* RuSi (ruthenium monosilicide) (Pm-3m), vacancy-assisted La migration, on Ru's site, paired with a vacancy of Ru, rich limits set by the pure elements or spontaneous vacancies, ignoring other compounds: PBEsol on r2SCAN geometries (remark: the same calculation in r2SCAN missed its lab check; an upper bound; diffusion in real samples may be far faster) diffusion activation energy at the equilibrium vacancy concentration under Ru-rich conditions 3.93 eV, diffusion activation energy at the equilibrium vacancy concentration under Si-rich conditions 3.01 eV
* W (Im-3m), Os migration by the vacancy mechanism, on W's site, paired with a vacancy of W: optB86b-vdW on r2SCAN geometries (remark: the same calculation in r2SCAN missed its lab check on differences between solutes) E_a for diffusion, equilibrium c_v 4.39 eV, diffusion activation energy at constant vacancy concentration 1.11 eV